Relaxed structures from a DFT study of interstitial O near the interface of HfSiO4 on Si(001)

They can include metastable forms and reference structures, such as a clean host or a free molecule. Learned potentials proposed many of the starting structures, and made any amorphous part.

A periodic cell (H4Hf19O89Si123, charge +2), relaxed in r2SCAN:
235
Lattice="10.8885 0 0 0 10.8885 0 -1.2979 0.0441 32.6726" pbc="T T T"
O 3.464 6.752 0.035
O 9.284 1.548 0.365
Si 4.752 5.773 0.389
Si 5.485 10.102 0.422
Si 7.827 2.165 0.502
Si 2.464 2.647 0.605
Si 7.383 8.634 0.61
Si 2.342 7.771 0.684
Si 10.366 0.314 0.753
Si 6.275 1.131 1.837
Si 3.739 4.167 1.84
Si 10.298 4.661 1.827
Si 6.317 6.917 1.783
O 8.668 4.866 1.875
Si 3.683 9.398 1.858
Si 9.133 9.558 1.887
Si 1.133 1.365 2.012
Si 0.873 6.608 2.149
Si 5.089 2.736 3.15
Si 7.729 5.588 3.088
Si 7.83 0.039 3.283
Si -0.105 2.842 3.292
Si 5.06 8.175 3.308
Si 10.489 8.206 3.29
Si 2.467 10.84 3.262
Si 2.467 5.442 3.397
Si 9.215 1.498 4.535
Si 6.51 4.104 4.489
Si 3.789 1.373 4.597
Si 9.124 6.819 4.592
Si 1.042 9.541 4.606
Si 6.467 9.548 4.633
Si 3.785 6.838 4.713
Si 1.144 4.105 4.78
Si 10.577 0.085 5.904
Si 7.859 2.8 5.93
Si 5.135 0.037 5.985
Si 5.181 5.445 5.958
Si 10.55 5.49 5.968
Si 2.388 8.205 6.009
Si 7.82 8.182 5.992
Si 2.47 2.695 6.051
Si 6.518 1.411 7.301
Si 3.827 4.104 7.342
Si 9.21 4.129 7.34
Si 1.022 6.842 7.334
Si 9.223 9.584 7.275
Si 1.045 1.366 7.36
Si 6.492 6.814 7.368
Si 3.763 9.571 7.355
Si 7.865 0.033 8.65
Si 2.407 0.024 8.732
Si -0.314 2.757 8.696
Si 5.181 2.76 8.69
Si 2.42 5.476 8.653
Si 7.867 5.475 8.729
Si -0.316 8.229 8.665
Si 5.121 8.193 8.709
Si 3.81 1.413 10.036
Si 9.196 1.383 10.037
Si 1.082 4.126 10.031
Si 9.231 6.874 10.047
Si 6.52 9.565 10.04
Si 6.502 4.108 10.088
Si 3.745 6.827 10.056
Si 1.042 9.536 10.07
Si -0.336 0.02 11.385
Si 5.165 0.051 11.391
Si 7.837 2.714 11.433
Si 2.477 2.794 11.388
Si -0.273 5.509 11.373
Si 5.121 5.485 11.415
Si 2.398 8.177 11.442
Si 7.867 8.208 11.427
Si 1.088 1.393 12.634
Si 9.234 4.132 12.668
Si 3.812 9.57 12.723
Si 3.811 4.136 12.833
Si 1.048 6.819 12.833
Si 6.477 6.846 12.769
Si 9.213 9.574 12.806
Si 6.471 1.37 12.854
Si -0.242 2.773 13.933
Si 2.425 0.056 14.008
Si 7.837 5.415 14.045
Si 5.153 8.261 14.142
Si 5.137 2.763 14.245
Si 2.451 5.49 14.209
Si -0.339 8.192 14.17
Si 7.835 10.882 14.217
Si 9.304 1.468 15.302
Si 1.04 4.052 15.422
Si 9.072 6.838 15.431
Si 1.134 9.583 15.406
Si 3.653 1.395 15.505
Si 3.843 6.886 15.549
Si 6.588 4.092 15.58
Si 6.508 9.51 15.683
Si -0.142 0.215 16.617
Si -0.512 5.321 16.586
Si 5.609 5.893 16.717
Si 8.344 2.99 16.802
Si 2.725 8.544 16.818
Si 4.887 10.805 16.82
Si 2.002 2.462 16.887
Si 7.307 7.561 16.881
O 9.345 4.227 17.253
O 0.89 1.292 17.381
O 3.837 9.657 17.519
H 9.966 10.356 17.632
O 0.313 6.205 17.667
O 5.353 0.83 18.104
O 8.188 2.07 18.11
H 5.237 5.539 18.108
O 2.063 8.227 18.282
O 2.373 3.005 18.365
O 7.624 7.559 18.493
Hf 0.575 7.187 19.308
O 3.143 0.659 19.616
Si 4.776 1.014 19.599
O -0.33 0.478 19.847
O 9.903 8.585 19.774
Hf 3.183 9.431 19.875
Hf 8.823 1.754 19.962
Hf 1.509 2.115 19.966
O 9.805 5.903 20.004
O -0.135 3.269 20.137
O 4.148 7.752 20.074
O 5.086 2.464 20.214
O 4.318 5.068 20.216
O 7.498 0.413 20.312
O 1.932 6.273 20.324
Hf 8.248 7.313 20.344
O 1.259 9.242 20.338
O 8.309 3.665 20.477
Si -0.24 9.867 20.507
O 5.191 10.548 20.465
Si 9.711 4.407 20.72
Si 3.508 6.389 20.715
Si 4.232 3.643 20.975
O 2.697 3.182 21.082
O 7.601 9.003 21.266
Si 6.611 10.368 21.427
O 7.045 6.253 21.65
O 1.387 0.97 21.891
O 9.306 1.689 22.132
O 3.159 9.759 22.052
O -0.633 9.93 22.074
O 9.98 4.744 22.292
O 3.626 6.585 22.299
O 9.299 7.372 22.362
O 4.91 3.917 22.458
O 5.729 9.234 22.592
Si 2.668 0.301 22.703
O 6.899 0.542 22.669
O 3.869 1.33 22.9
Si 7.987 1.656 23.138
Si 9.675 6.04 23.225
Hf 7.347 8.013 23.177
Hf -0.186 0.429 23.301
Hf 6.545 5.081 23.285
Hf 4.125 8.198 23.309
O 7.208 3.052 23.404
O 5.74 6.961 23.894
O 8.256 5.872 24.041
O 2.08 7.99 24.03
Hf 4.716 2.636 24.111
O 1.853 10.914 24.095
O 0.055 6.171 24.204
O 8.886 0.996 24.369
O 7.835 9.121 24.673
Si 1.361 6.802 24.895
O -0.225 10.033 24.953
O 5.717 1.261 25.063
O 3.156 3.113 25.25
O 5.683 4.396 25.178
O 2.491 5.671 25.226
O 3.97 9.236 25.166
Hf 1.722 9.436 25.682
Hf 8.86 10.308 25.775
Si 2.631 4.347 26.147
O 0.982 7.672 26.213
Si 5.929 1.078 26.622
Si 4.538 9.279 26.68
O 1.164 4.177 26.859
O 7.454 0.609 26.959
O -1.045 1.18 26.971
O 5.689 8.198 27.054
O 5.025 10.747 27.14
Hf 5.781 4.412 27.159
O 1.231 10.607 27.235
O 5.753 2.482 27.381
O 3.665 4.531 27.434
O 9.011 9.163 27.394
O 3.19 9.055 27.544
Si 0.229 0.76 27.816
O 7.677 4.742 27.781
O 1.159 1.986 28.42
O 5.224 6.134 28.593
Si 5.831 7.646 28.593
Hf 8.428 1.076 28.68
Hf 0.707 4.083 28.703
O 9.668 3.246 28.856
Si 8.774 4.64 28.94
Si 8.494 8.878 28.88
O -0.808 5.662 28.95
O 7.411 7.661 28.988
O -0.582 0.28 29.182
O 3.529 0.813 29.153
O 1.761 5.747 29.472
O 7.862 10.251 29.47
Si 2.297 1.678 29.635
O 5.41 3.848 29.648
O 4.943 8.536 29.597
Hf 3.369 9.72 29.584
Hf 3.767 5.013 29.652
O -1.067 8.491 29.797
O 2.466 3.298 29.894
O 1.6 8.775 29.901
O 7.333 2.077 29.959
Hf 0.346 7.068 30.19
O 7.964 4.567 30.4
Si 6.724 3.456 30.476
O 1.498 0.713 30.679
Hf 0.15 10.112 30.763
O 3.96 5.412 31.566
O -0.519 5.865 31.563
O 3.752 10.171 31.55
H 6.504 8.278 31.913
O 0.307 8.375 32.008
O -1.141 10.819 32.032
O 6.282 3.319 32.062
O 0.157 3.42 32.117
Si -0.958 4.57 32.336
H 2.185 1.893 32.565

A periodic cell (H4Hf19O89Si123, charge +1, net moment 1 μB), relaxed in r2SCAN:
235
Lattice="10.8885 0 0 0 10.8885 0 -1.2979 0.0441 32.6726" pbc="T T T"
O 9.176 1.319 0.171
Si 4.669 5.773 0.428
Si 2.167 2.735 0.475
Si 5.481 10.162 0.466
Si 10.31 0.241 0.684
Si 2.297 7.77 0.714
Si 7.304 8.619 0.658
Si 8.084 2.353 0.802
Si 10.144 4.699 1.638
Si 6.287 1.188 1.753
Si 3.581 4.143 1.771
O 8.59 5.185 1.833
Si 6.182 6.956 1.84
Si 3.617 9.448 1.826
Si 9.084 9.527 1.89
Si 0.977 1.408 1.97
Si 0.784 6.587 2.09
Si 4.999 2.714 3.064
Si 7.644 5.676 3.115
Si 2.363 0.005 3.206
Si 10.581 2.901 3.187
Si 7.749 0.042 3.251
Si 4.937 8.233 3.329
Si 10.438 8.183 3.278
Si 2.369 5.443 3.357
Si 6.417 4.108 4.425
Si 9.124 1.507 4.505
Si 3.705 1.397 4.552
Si 9.055 6.857 4.621
Si 0.965 9.566 4.568
Si 6.397 9.572 4.623
Si 1.013 4.103 4.704
Si 3.68 6.841 4.69
Si 10.502 0.107 5.875
Si 7.762 2.811 5.891
Si 5.109 5.458 5.915
Si 5.053 0.065 5.955
Si 2.369 2.718 5.992
Si 10.474 5.496 5.954
Si 2.302 8.226 5.984
Si 7.745 8.218 5.998
Si 0.975 1.382 7.33
Si 6.436 1.432 7.28
Si 3.741 4.12 7.295
Si 9.126 4.133 7.311
Si 6.417 6.824 7.344
Si 0.945 6.858 7.315
Si 3.693 9.585 7.327
Si 9.156 9.617 7.266
Si 7.795 0.062 8.636
Si 2.355 5.496 8.628
Si 2.341 0.042 8.705
Si 5.099 2.784 8.661
Si 10.505 2.771 8.67
Si 7.798 5.487 8.706
Si 5.055 8.209 8.687
Si 10.502 8.248 8.65
Si 3.746 1.428 10.016
Si 9.136 1.402 10.025
Si 1.019 4.141 10.007
Si 3.685 6.842 10.038
Si 9.167 6.886 10.029
Si 6.459 9.579 10.021
Si 6.434 4.122 10.065
Si 0.983 9.551 10.051
Si -0.389 0.038 11.37
Si 5.109 0.07 11.374
Si 7.78 2.735 11.418
Si 2.418 2.811 11.371
Si -0.329 5.525 11.356
Si 5.067 5.503 11.4
Si 2.344 8.195 11.427
Si 7.811 8.224 11.412
Si 1.038 1.407 12.626
Si 9.184 4.147 12.658
Si 3.764 9.585 12.711
Si 6.421 1.384 12.84
Si 3.762 4.149 12.818
Si 0.999 6.832 12.818
Si 6.431 6.857 12.758
Si 9.166 9.588 12.793
Si -0.287 2.79 13.927
Si 2.381 0.071 14.002
Si 7.795 5.43 14.042
Si 5.115 8.278 14.13
Si 5.096 2.781 14.236
Si 2.408 5.507 14.197
Si -0.381 8.208 14.159
Si 7.792 10.899 14.205
Si 9.263 1.481 15.297
Si 1.008 4.062 15.418
Si 9.041 6.85 15.427
Si 1.097 9.592 15.404
Si 3.623 1.406 15.499
Si 3.811 6.902 15.537
Si 6.553 4.101 15.583
Si 6.478 9.518 15.677
Si -0.178 0.228 16.609
Si -0.539 5.335 16.581
Si 5.577 5.911 16.713
Si 8.319 3 16.81
Si 2.704 8.56 16.809
Si 4.867 10.821 16.813
Si 1.976 2.468 16.883
Si 7.287 7.569 16.89
O 9.315 4.246 17.256
O 0.859 1.304 17.366
O 3.815 9.675 17.522
H 9.932 10.384 17.639
O 0.294 6.213 17.667
O 5.354 0.835 18.101
O 8.199 2.084 18.13
H 5.192 5.559 18.101
O 2.066 8.229 18.283
O 2.366 2.99 18.368
O 7.629 7.557 18.503
Hf 0.601 7.173 19.31
O 3.174 0.66 19.64
Si 4.808 1.012 19.608
O 9.941 8.58 19.781
O -0.281 0.472 19.862
Hf 3.21 9.428 19.869
Hf 8.865 1.749 19.967
Hf 1.549 2.118 19.994
O 9.832 5.895 20.018
O 4.176 7.748 20.058
O 5.126 2.458 20.233
O -0.102 3.267 20.152
O 4.367 5.062 20.228
O 7.546 0.404 20.318
O 1.974 6.255 20.311
Hf 8.279 7.308 20.345
O 1.299 9.229 20.362
O 8.341 3.655 20.499
Si -0.199 9.859 20.52
O 5.236 10.546 20.465
Si 9.741 4.401 20.737
Si 3.546 6.384 20.709
Si 4.284 3.643 20.999
O 2.746 3.184 21.1
O 7.649 8.998 21.272
Si 6.655 10.363 21.433
O 7.101 6.244 21.667
O 1.442 0.969 21.919
O 9.353 1.681 22.14
O 3.213 9.758 22.059
O -0.591 9.925 22.086
O -0.867 4.739 22.306
O 3.671 6.588 22.291
O 9.352 7.37 22.375
O 4.967 3.921 22.48
O 5.78 9.23 22.594
Si 2.727 0.296 22.726
O 6.946 0.537 22.675
O 3.932 1.322 22.93
Si 8.04 1.643 23.15
Si 9.733 6.04 23.238
Hf 7.402 8.015 23.187
Hf -0.129 0.411 23.323
Hf 6.604 5.082 23.317
Hf 4.174 8.193 23.313
O 7.25 3.037 23.422
O 5.793 6.955 23.898
O 2.145 7.97 24.037
Hf 4.81 2.62 24.13
O 8.318 5.871 24.063
O 1.916 10.896 24.116
O 0.125 6.153 24.204
O 8.944 0.987 24.379
O 7.889 9.129 24.675
Si 1.431 6.781 24.905
O -0.166 10.014 24.96
O 5.81 1.262 25.099
O 5.792 4.393 25.237
O 2.568 5.657 25.242
O 4.044 9.208 25.175
O 3.258 3.112 25.265
Hf 1.808 9.408 25.71
Hf 8.929 10.297 25.796
Si 2.731 4.34 26.174
O 1.045 7.649 26.219
Si 6.007 1.062 26.66
Si 4.608 9.245 26.696
O 1.27 4.165 26.891
O 7.537 0.612 26.991
O -0.96 1.151 26.978
O 5.756 8.156 27.062
O 5.124 10.706 27.136
Hf 5.862 4.388 27.226
O 1.305 10.585 27.235
O 5.801 2.459 27.433
O 9.068 9.127 27.387
O 3.766 4.509 27.461
O 3.252 9.036 27.543
Si 0.319 0.745 27.827
O 7.736 4.683 27.998
O 1.282 1.956 28.413
O 5.293 6.115 28.624
Si 5.908 7.624 28.61
Hf 8.526 1.037 28.714
Hf 0.848 4.041 28.744
O -1.084 3.162 28.864
Si 8.591 8.83 28.887
Si 8.945 4.547 29.009
O -0.677 5.584 28.982
O 7.491 7.626 28.995
O 3.665 0.779 29.125
O -0.487 0.26 29.187
O 1.863 5.691 29.548
O 7.967 10.205 29.483
Si 2.429 1.627 29.619
O 5.026 8.524 29.602
Hf 3.448 9.703 29.646
Hf 3.871 4.99 29.74
O 5.594 3.906 29.768
O -0.952 8.438 29.763
O 2.605 3.244 29.904
O 7.445 2.08 29.963
O 1.703 8.719 29.959
Hf 0.436 7.019 30.303
O 1.634 0.629 30.625
Si 6.83 3.377 30.634
O 8.308 4.414 30.642
Hf 0.237 10.068 30.769
O 3.976 5.419 31.627
O -0.607 5.906 31.582
O 3.822 10.168 31.561
O -0.192 3.395 31.96
Si 9.541 4.568 32.047
H 6.4 8.225 31.963
O 0.293 8.376 32.018
O -1.056 10.764 32.023
O 6.416 3.353 32.179
H 1.881 1.995 32.415
O 2.096 6.793 32.653

A periodic cell (H4Hf19O89Si123, charge +1, net moment 1 μB), relaxed in r2SCAN:
235
Lattice="10.8885 0 0 0 10.8885 0 -1.2979 0.0441 32.6726" pbc="T T T"
O 1.219 3.989 0.074
O 3.623 6.821 0.099
O 9.211 1.452 0.15
Si 7.813 2.248 0.404
Si 4.853 5.764 0.435
Si 5.573 10.164 0.449
Si 0.272 5.275 0.491
Si 7.433 8.641 0.621
Si 10.328 0.363 0.668
Si 2.284 2.917 0.741
Si 2.557 7.918 0.729
O 8.152 3.7 1.02
Si 6.391 1.111 1.787
Si 9.388 4.401 1.829
Si 6.47 6.878 1.813
Si 3.862 4.158 1.906
Si 3.816 9.508 1.871
Si 9.192 9.576 1.874
Si 1.032 1.437 2.017
Si 1.137 6.744 2.101
Si 5.219 2.699 3.141
Si 2.472 0.035 3.218
Si 7.938 5.63 3.207
Si 10.584 8.209 3.231
Si 7.863 0.02 3.284
Si 10.585 2.876 3.277
Si 5.134 8.16 3.289
Si 2.54 5.44 3.401
Si 6.6 4.116 4.491
Si 3.819 1.42 4.571
Si 9.225 1.451 4.587
Si 6.506 9.547 4.633
Si 1.098 9.566 4.569
Si 1.088 4.125 4.684
Si 3.843 6.843 4.714
Si 9.231 6.923 4.654
Si 10.619 0.065 5.917
Si 5.15 0.051 5.961
Si 2.455 2.736 5.987
Si 7.891 2.792 5.96
Si 5.242 5.442 5.95
Si 10.598 5.519 5.982
Si 2.435 8.223 5.988
Si 7.869 8.232 6.026
Si 1.082 1.383 7.335
Si 6.525 1.418 7.299
Si 3.835 4.118 7.301
Si 9.251 4.138 7.337
Si 1.073 6.865 7.331
Si 3.798 9.584 7.341
Si 9.264 9.607 7.308
Si 6.541 6.819 7.359
Si 2.437 0.037 8.721
Si 7.887 0.056 8.663
Si -0.275 2.762 8.694
Si 5.179 2.768 8.677
Si 2.46 5.491 8.65
Si 7.902 5.476 8.734
Si -0.284 8.23 8.678
Si 5.158 8.199 8.7
Si 3.83 1.417 10.031
Si 9.222 1.402 10.036
Si 1.115 4.136 10.019
Si 3.781 6.84 10.05
Si 9.261 6.873 10.048
Si 6.547 9.57 10.033
Si 6.515 4.112 10.07
Si 1.073 9.548 10.062
Si -0.315 0.023 11.387
Si 5.186 0.052 11.393
Si 7.854 2.723 11.434
Si 2.498 2.799 11.393
Si -0.244 5.508 11.377
Si 5.146 5.488 11.419
Si 2.426 8.185 11.444
Si 7.89 8.208 11.429
Si 1.109 1.393 12.628
Si 9.251 4.139 12.662
Si 3.836 9.573 12.724
Si 6.49 1.372 12.847
Si 3.834 4.137 12.83
Si 1.074 6.821 12.826
Si 6.496 6.852 12.768
Si 9.233 9.572 12.801
Si -0.229 2.771 13.939
Si 2.441 0.057 14.018
Si 7.857 5.416 14.055
Si 2.471 5.49 14.214
Si -0.319 8.186 14.172
Si 5.168 8.258 14.157
Si 7.846 10.875 14.214
Si 5.154 2.759 14.25
Si 9.316 1.455 15.287
Si 1.062 4.045 15.416
Si 9.089 6.839 15.433
Si 1.15 9.573 15.402
Si 3.67 1.396 15.507
Si 6.604 4.087 15.578
Si 3.854 6.881 15.558
Si 6.527 9.507 15.687
Si -0.14 0.198 16.608
Si -0.495 5.312 16.594
Si 5.619 5.879 16.726
Si 8.361 2.969 16.804
Si 2.73 8.538 16.837
Si 4.896 10.799 16.834
Si 2.008 2.45 16.903
Si 7.32 7.549 16.898
O 9.366 4.207 17.241
O 0.892 1.279 17.353
O 3.85 9.646 17.506
H 9.968 10.338 17.62
O 0.328 6.198 17.664
O 5.352 0.825 18.115
O 8.206 2.033 18.092
H 5.246 5.519 18.116
O 2.057 8.224 18.287
O 2.372 2.981 18.379
O 7.621 7.538 18.501
Hf 0.573 7.167 19.327
O 3.138 0.636 19.614
Si 4.77 0.995 19.614
O -0.321 0.438 19.83
O 9.898 8.557 19.767
Hf 3.186 9.414 19.936
Hf 8.83 1.706 19.963
Hf 1.508 2.096 20.005
O 9.805 5.875 19.995
O -0.125 3.254 20.14
O 4.147 7.724 20.064
O 5.077 2.439 20.24
O 7.496 0.373 20.29
O 4.335 5.034 20.256
O 1.945 6.239 20.309
O 8.312 3.627 20.431
Hf 8.228 7.273 20.375
O 1.254 9.192 20.361
Si -0.246 9.832 20.51
O 5.187 10.528 20.471
Si 9.7 4.379 20.714
Si 3.517 6.362 20.724
Si 4.234 3.612 21.025
O 2.687 3.176 21.101
O 7.582 8.974 21.266
Si 6.61 10.349 21.44
O 7.027 6.213 21.651
O 1.377 0.938 21.878
O 9.326 1.653 22.095
O 3.162 9.76 22.057
O -0.648 9.898 22.069
O 9.94 4.72 22.288
O 3.614 6.575 22.302
O 9.279 7.346 22.332
O 4.886 3.865 22.518
O 6.911 0.557 22.644
O 5.721 9.232 22.604
Si 2.661 0.299 22.716
O 3.817 1.368 22.906
Si 8.015 1.656 23.116
Si 9.64 6.024 23.215
Hf 7.326 7.98 23.189
Hf -0.187 0.382 23.316
Hf 6.534 5.013 23.339
Hf 4.127 8.175 23.338
O 7.344 3.1 23.37
O 5.719 6.951 23.904
O 8.23 5.895 24.048
O 2.073 7.977 24.013
O 1.844 10.895 24.097
Hf 4.539 2.671 24.234
O 0.018 6.185 24.176
O 8.904 0.973 24.338
O 7.83 9.11 24.654
Si 1.321 6.809 24.874
O -0.236 9.993 24.94
O 5.631 1.236 24.974
O 5.596 4.376 25.15
O 2.399 5.637 25.196
O 3.966 9.195 25.176
O 2.963 3.095 25.35
Hf 1.752 9.415 25.708
Hf 8.858 10.291 25.772
Si 2.474 4.38 26.213
O 0.954 7.671 26.196
Si 5.889 1.067 26.542
Si 4.528 9.243 26.703
O 7.441 0.675 26.854
O -1.029 1.146 26.915
O 1.019 4.276 26.953
O 5.652 8.135 27.068
O 5.066 10.702 27.101
O 5.537 2.483 27.194
Hf 5.66 4.408 27.218
O 1.278 10.674 27.158
O 3.54 4.64 27.438
O 8.962 9.177 27.407
O 3.162 9.063 27.538
Si 0.242 0.761 27.786
O 7.567 4.661 27.807
O 1.121 2.011 28.406
Hf 8.438 1.033 28.602
Si 5.795 7.64 28.633
O 5.154 6.147 28.673
Hf 0.551 4.069 28.798
O 9.531 3.122 28.917
Si 8.464 8.87 28.908
O 7.381 7.654 29.002
O -0.547 0.229 29.131
O 3.512 0.842 29.091
Si 8.574 4.49 29.065
O -1.004 5.52 29.161
O 5.156 3.779 29.417
O 7.053 1.996 29.49
O 7.851 10.246 29.481
Si 2.288 1.701 29.605
O 1.573 5.715 29.638
O 4.925 8.582 29.597
Hf 3.63 5.064 29.687
Hf 3.347 9.764 29.65
O -1.093 8.481 29.816
O 2.369 3.318 29.909
O 1.604 8.784 29.92
Si 6.401 3.214 30.279
O 7.613 4.339 30.392
Hf 0.14 7.007 30.413
O 1.538 0.703 30.65
Hf 0.197 10.105 30.74
O 3.986 5.369 31.587
O 3.804 10.225 31.573
O 5.808 2.673 31.67
O -0.994 6.152 31.769
H 6.564 8.272 31.93
O -1.078 10.796 32.026
O 0.416 8.421 32.066
H 1.698 2.267 32.324

A periodic cell (H4Hf19O89Si123, charge -1, net moment 1 μB), relaxed in r2SCAN:
235
Lattice="10.8885 0 0 0 10.8885 0 -1.2979 0.0441 32.6726" pbc="T T T"
O 9.26 1.448 0.137
O 3.541 6.692 0.132
O 1.074 4.029 0.18
O 5.037 2.341 0.435
Si 4.841 5.694 0.395
Si 5.646 10.198 0.428
Si 0.166 5.34 0.503
Si 8.115 2.528 0.614
Si 2.108 2.84 0.612
Si 7.407 8.59 0.648
Si 10.325 0.335 0.7
Si 2.569 7.882 0.758
Si 4.21 3.56 1.282
Si 6.174 1.463 1.388
Si 9.287 4.209 1.772
Si 6.394 6.838 1.828
Si 3.857 9.509 1.856
Si 9.121 9.592 1.897
Si 1 1.406 2.06
Si 1.092 6.754 2.116
Si 7.843 5.489 3.129
Si 7.745 0.095 3.225
Si 10.52 8.213 3.246
Si 2.456 10.881 3.217
Si 5.178 2.695 3.273
Si 10.553 2.86 3.308
Si 2.536 5.337 3.295
Si 5.097 8.138 3.314
Si 3.761 1.379 4.61
Si 9.161 1.428 4.579
Si 6.528 4.122 4.566
Si 9.16 6.833 4.578
Si 1.056 9.55 4.581
Si 6.477 9.559 4.61
Si 1.076 4.129 4.668
Si 3.755 6.787 4.667
Si 10.574 0.059 5.915
Si 5.115 0.019 5.977
Si 2.398 2.722 5.995
Si 7.853 2.773 5.976
Si 5.167 5.461 5.974
Si 10.55 5.493 5.96
Si 2.395 8.193 5.978
Si 7.83 8.189 5.971
Si 6.487 1.396 7.313
Si 3.789 4.097 7.314
Si 9.215 4.125 7.346
Si 1.024 6.843 7.322
Si 9.225 9.565 7.282
Si 1.034 1.37 7.35
Si 6.497 6.824 7.363
Si 3.756 9.554 7.351
Si 7.857 0.023 8.65
Si 2.412 5.473 8.648
Si 2.402 0.024 8.72
Si -0.315 2.753 8.703
Si 5.144 2.754 8.681
Si 7.86 5.468 8.726
Si -0.319 8.213 8.67
Si 5.123 8.191 8.711
Si 3.796 1.403 10.04
Si 9.187 1.378 10.037
Si 1.079 4.122 10.036
Si 6.517 9.559 10.047
Si 6.484 4.1 10.075
Si 3.744 6.82 10.053
Si 9.227 6.859 10.051
Si 1.037 9.533 10.064
Si 5.16 0.046 11.395
Si 7.824 2.709 11.43
Si 2.471 2.787 11.394
Si -0.279 5.499 11.38
Si 5.116 5.477 11.417
Si 2.395 8.173 11.439
Si 7.864 8.197 11.43
Si -0.342 10.901 11.384
Si 1.081 1.384 12.638
Si 9.225 4.123 12.671
Si 3.808 9.562 12.727
Si 3.809 4.127 12.838
Si 1.046 6.813 12.835
Si 6.474 6.835 12.773
Si 9.211 9.565 12.81
Si 6.465 1.364 12.857
Si -0.248 2.764 13.936
Si 2.42 0.047 14.013
Si 7.834 5.407 14.054
Si 5.15 8.252 14.147
Si 2.449 5.482 14.212
Si -0.341 8.184 14.177
Si 7.831 10.874 14.218
Si 5.134 2.755 14.253
Si 9.301 1.458 15.303
Si 1.038 4.042 15.428
Si 9.071 6.829 15.443
Si 1.133 9.573 15.418
Si 3.65 1.384 15.514
Si 6.586 4.081 15.591
Si 3.842 6.878 15.556
Si 6.507 9.5 15.69
Si -0.146 0.206 16.62
Si -0.512 5.309 16.592
Si 5.609 5.886 16.726
Si 8.347 2.976 16.807
Si 2.726 8.533 16.828
Si 4.886 10.795 16.827
Si 2.001 2.451 16.896
Si 7.309 7.552 16.897
O 9.348 4.213 17.265
O 0.884 1.285 17.389
O 3.84 9.645 17.537
H 9.96 10.353 17.638
O 0.316 6.189 17.679
O 5.356 0.821 18.112
O 8.203 2.047 18.113
H 5.235 5.535 18.118
O 2.071 8.209 18.296
O 2.375 2.985 18.378
O 7.622 7.547 18.511
Hf 0.58 7.167 19.32
O 3.152 0.644 19.626
Si 4.785 1 19.609
O -0.305 0.453 19.847
O 9.917 8.569 19.777
Hf 3.196 9.416 19.894
Hf 8.844 1.724 19.964
Hf 1.517 2.096 19.987
O 9.81 5.887 20.011
O 4.153 7.732 20.097
O 5.094 2.448 20.228
O -0.114 3.265 20.15
O 4.332 5.045 20.25
O 7.516 0.387 20.302
O 1.944 6.248 20.331
Hf 8.242 7.295 20.371
O 1.275 9.215 20.356
O 8.323 3.638 20.454
Si -0.225 9.845 20.52
O 5.208 10.539 20.474
Si 9.713 4.39 20.725
Si 3.515 6.366 20.741
Si 4.246 3.619 21.01
O 2.705 3.169 21.098
O 7.612 8.995 21.279
Si 6.629 10.366 21.447
O 7.05 6.23 21.653
O 1.398 0.949 21.895
O 9.347 1.661 22.109
O 3.179 9.761 22.054
O -0.619 9.906 22.081
O 9.961 4.733 22.298
O 3.627 6.561 22.321
O 9.304 7.364 22.348
O 4.917 3.879 22.495
O 5.75 9.252 22.607
Si 2.681 0.296 22.722
O 6.93 0.576 22.654
O 3.855 1.349 22.915
Si 8.037 1.672 23.129
Si 9.668 6.039 23.224
Hf 7.36 8.012 23.207
Hf -0.167 0.394 23.33
Hf 6.561 5.041 23.331
Hf 4.141 8.194 23.319
O 7.36 3.118 23.364
O 5.748 6.972 23.899
O 2.099 7.991 24.023
O 8.257 5.908 24.057
O 1.869 10.903 24.111
Hf 4.599 2.678 24.198
O 0.055 6.186 24.177
O 8.923 1.001 24.36
O 7.865 9.149 24.666
Si 1.359 6.814 24.879
O 5.725 1.313 25.002
O -0.216 10.022 24.961
O 5.636 4.387 25.149
O 4.004 9.226 25.134
O 2.451 5.652 25.195
O 3.027 3.102 25.31
Hf 1.773 9.424 25.741
Hf 8.889 10.324 25.818
Si 2.55 4.379 26.195
O 0.977 7.67 26.198
Si 5.941 1.104 26.571
Si 4.558 9.277 26.663
O 7.472 0.682 26.923
O 1.098 4.256 26.927
O -1.018 1.161 26.968
O 5.701 8.188 27.023
O 5.072 10.744 27.052
Hf 5.75 4.433 27.207
O 1.217 10.604 27.241
O 5.647 2.501 27.285
O 3.619 4.607 27.417
O 9.016 9.177 27.42
O 3.178 9.085 27.471
O 7.685 4.721 27.668
Si 0.24 0.764 27.854
O 1.182 1.998 28.413
O 5.223 6.154 28.573
Si 5.829 7.663 28.581
Hf 8.438 1.101 28.689
Hf 0.651 4.082 28.783
O 9.615 3.218 28.855
Si 8.705 4.621 28.925
Si 8.498 8.896 28.92
O -0.863 5.622 29.02
O 7.407 7.684 28.978
O 3.607 0.831 29.062
O -0.566 0.312 29.22
O 5.314 3.843 29.503
O 4.917 8.571 29.528
O 7.853 10.273 29.466
Si 2.381 1.681 29.588
O 1.651 5.699 29.645
Hf 3.72 5.063 29.673
Hf 3.34 9.761 29.667
O 7.223 2.116 29.77
O -1.077 8.512 29.849
O 2.475 3.299 29.887
O 1.601 8.738 29.887
O 7.779 4.614 30.256
Si 6.616 3.461 30.399
Hf 0.204 7.013 30.411
O 1.654 0.592 30.566
Hf 0.218 10.082 30.776
O 4.052 5.54 31.503
O 3.822 10.113 31.556
O -0.973 6.153 31.729
O 6.237 3.315 31.938
H 1.047 2.183 32.008
H 6.56 8.201 31.967
O 0.472 8.413 32.066
O -1.037 10.763 32.071
